Computed values

Within PBEsol, Lu2AgP2O (C2/m) is found to have a lowest zone-center optical phonon frequency (negative if imaginary) of 70.37 cm^-1.
β-WO3 (Pbcn) was studied in PBEsol, where its lowest zone-center optical phonon frequency (negative if imaginary) equals 26.55 cm^-1.
Within SevenNet-0 (machine-learned potential), ordered Cd0.4Zn0.6Se0.8Te0.2 (R3m) (on the lattice of Mg2Zn3Se4Te) is found to have a lowest zone-center optical phonon frequency (negative if imaginary) of 20.44 cm^-1.
Within MACE-MPA-0 (machine-learned potential), NaGaH4 (sodium gallium hydride) (F-43m) is found to have a lowest zone-center optical phonon frequency (negative if imaginary) of -470.9 cm^-1.
Within rVV10, SrRu2O6 (strontium ruthenium oxide) (P-31m) (+1.6% biaxial strain in the (10-10) plane) is found to have a lowest zone-center optical phonon frequency (negative if imaginary) of 107.8 cm^-1.
intermetallic RuCu2Ag (P3m1) was studied in PBEsol, where its lowest zone-center optical phonon frequency (negative if imaginary) equals 64.48 cm^-1.
Hf3TaC2N2 (Cmmm) was studied in PET-OMat-S (machine-learned potential), where its lowest zone-center optical phonon frequency (negative if imaginary) equals 74.58 cm^-1.
Within SevenNet-0 (machine-learned potential), Ag2HgGeS3Te (Cm) (+3% biaxial strain in the (001) plane) is found to have a lowest zone-center optical phonon frequency (negative if imaginary) of 21.96 cm^-1.
Within HSE06, Ba3OS2 (P-3m1) is found to have a lowest zone-center optical phonon frequency (negative if imaginary) of 51.68 cm^-1.
Within PBEsol, CsIrTe2 (cesium iridium telluride) (P-3m1) is found to have a lowest zone-center optical phonon frequency (negative if imaginary) of 50.57 cm^-1.
ordered In0.5Al0.5P0.75As0.25 (R3m) (+2% uniaxial strain along [0001], other dimensions held) was studied in r2SCAN, where its lowest zone-center optical phonon frequency (negative if imaginary) equals 45.43 cm^-1.
AuAgCl6 (gold silver chloride) (R-3) (-1% biaxial strain in the (0001) plane) was studied in N12, where its lowest zone-center optical phonon frequency (negative if imaginary) equals 71.17 cm^-1.
Within r²SCAN+D3(BJ), TlGaSSe (P6_3mc) is found to have a lowest zone-center optical phonon frequency (negative if imaginary) of 16.89 cm^-1.
Within PET-MAD-S 1.6 (machine-learned potential), thortveitite-type In2Si2O7 (-2% uniaxial strain along [001]) is found to have a lowest zone-center optical phonon frequency (negative if imaginary) of 105.4 cm^-1.
WIn2AsO8 (Cmmm) (on the lattice of WIn2SbO8) was studied in r2SCAN, where its lowest zone-center optical phonon frequency (negative if imaginary) equals -201.8 cm^-1.
AgCuCdSiTe4 (I-4) was studied in HSE06, where its lowest zone-center optical phonon frequency (negative if imaginary) equals 37.64 cm^-1.
Within r2SCAN, Sr2Fe2OS2Cl2 (I4/mmm) (+2% uniaxial strain along [001]) is found to have a lowest zone-center optical phonon frequency (negative if imaginary) of 58.72 cm^-1.
ordered PbCdS1.5Te0.5 (Pm) (+4.5% uniaxial strain along [010]) was studied in PBEsol, where its lowest zone-center optical phonon frequency (negative if imaginary) equals 22.56 cm^-1, its average ε∞ equals 9.172 and its orientationally averaged refractive index in the long-wavelength limit equals 3.029.
MgGa2SiO6 (R3) was studied in r2SCAN, where its lowest zone-center optical phonon frequency (negative if imaginary) equals 189.8 cm^-1, its average ε∞ equals 3.523, its orientationally averaged refractive index in the long-wavelength limit equals 1.877 and its double refraction (ne − no) equals -0.024.
Cu2SnS3 (copper tin sulfide) (Imm2) (+1% biaxial strain in the (001) plane) was studied in MACE-MPA-0 (machine-learned potential), where its lowest zone-center optical phonon frequency (negative if imaginary) equals 69.15 cm^-1.
full-Heusler TaFe2Al (Fm-3m) (+2.4% biaxial strain in the (110) plane) was studied in PBEsol, where its lowest zone-center optical phonon frequency (negative if imaginary) equals 195.2 cm^-1.
AgF2H (P6_3/mmc) (+3% shear strain between [1-100] and [0001]) was studied in r2SCAN, where its lowest zone-center optical phonon frequency (negative if imaginary) equals 17.59 cm^-1, its average ε∞ equals 2.299 and its orientationally averaged refractive index in the long-wavelength limit equals 1.516.
Within HSE06, CaPdAlSi2 (I-4m2) (+3.6% biaxial strain in the (100) plane, other dimensions held) is found to have a lowest zone-center optical phonon frequency (negative if imaginary) of 57.95 cm^-1.
intermetallic TaVGa (Imma) (+1% biaxial strain in the (100) plane) was studied in MACE-MPA-0 (machine-learned potential), where its lowest zone-center optical phonon frequency (negative if imaginary) equals 79.07 cm^-1.
ZrMoS2Te2 (P-6m2) was studied in rVV10, where its lowest zone-center optical phonon frequency (negative if imaginary) equals 24.56 cm^-1.
B2NP (P3m1) (at 16 GPa) was studied in r2SCAN, where its lowest zone-center optical phonon frequency (negative if imaginary) equals 280.1 cm^-1.
Cs4OBrI (I4mm) was studied in r²SCAN+D3(BJ)-ATM, where its lowest zone-center optical phonon frequency (negative if imaginary) equals 20.20 cm^-1.
Within PBEsol, NaAlPH (P6_3mc) is found to have a lowest zone-center optical phonon frequency (negative if imaginary) of 80.34 cm^-1.
intermetallic TaRhCu2 (I4/mmm) was studied in PBEsol, where its lowest zone-center optical phonon frequency (negative if imaginary) equals 149.7 cm^-1, its ρab (phonon-limited, 300 K) equals 29.32 μΩ·cm, its ρc (phonon-limited, 300 K) equals 76.45 μΩ·cm, its dimensionless electron–phonon coupling λel-ph equals 0.744 and its electronic MFP λe (T = 300 K) equals 4.750 nm.
Within PET-OMat-S (machine-learned potential), ordered In0.25Ga0.75P (Pm) (at 3 GPa) is found to have a lowest zone-center optical phonon frequency (negative if imaginary) of 49.84 cm^-1.
Within r2SCAN, intermetallic Cu5In (C2/m) (+3% biaxial strain in the (001) plane, other dimensions held) is found to have a lowest zone-center optical phonon frequency (negative if imaginary) of 66.04 cm^-1.
Ca2Ag2Al (Immm) was studied in PET-OMAD-S (machine-learned potential), where its lowest zone-center optical phonon frequency (negative if imaginary) equals 81.63 cm^-1.